1. Zn7S2Te5 (R3m): DFT-PBEsol calculated VBM–CBM gap 0.35 eV